BaCaLa2Se4 [P2/m] was studied in r²SCAN+rVV10, where its elastic stiffness constant C46 equals 21.3 GPa.

In14SnBi [P4/mmm, #123] was studied in r²SCAN, where its unscreened free-carrier plasma energy ħω_p equals 7.53 eV, its minimum unscreened ħω_p over polarizations equals 7.23 eV, its lowest volume plasmon energy Ep equals 11.20 eV, its plasmonic figure of merit −ε′/ε″ at 633 nm equals 1.9, its solar absorptance of an opaque sample equals 12 % and its light transmittance τv of a 10 nm layer equals 14 %.

Within r²SCAN, NdPdSn [P-62m, #189] is found to have a distance between the nearest palladium and tin atoms of 2.81 Å and a distance between the nearest neodymium and palladium atoms of 3.09 Å.

Zr3Ni2 [P4/mbm, #127] was studied in r²SCAN, where its V/N equals 17.8 Å³ per atom.